Computed values

At the r²SCAN+rVV10 level, a free-standing (001) film of 8 cation layers cut from non-polar orthorhombic (Pbcn) HfO2 (indexed on a 4.9 × 5.7 × 5.2 Å cell, bare) (remark: not checked against measurements) shows a surface formation energy (mean of both faces) of 2.02 J/m^2, a total energy relative to the bulk m-phase (P21/c) of 561.5 meV per cation, an energy of the parent bulk crystal relative to the bulk monoclinic (P21/c) phase of 120.4 meV per cation and an absolute value of the vacuum-level discontinuity across the film of 0.00 eV.
At the LDA on r²SCAN+rVV10 geometries level, a free-standing (011) film of 8 cation layers cut from polar orthorhombic (Pca21) ZrO2 (polar axis c, at -3% biaxial strain, with 1 × (OH⁻ added on the positive face and H⁺ added on the negative face) per 36 Å² cell) (remark: not checked against measurements; it may have no barrier to the lower form; only metastable) shows a surface formation energy (mean of both faces, relative to the equally strained crystal and free H2O at 0 K) of 1.20 J/m^2 and an energy relative to the bulk monoclinic (P21/c) phase without strain and free H2O at 0 K of 398.2 meV per cation.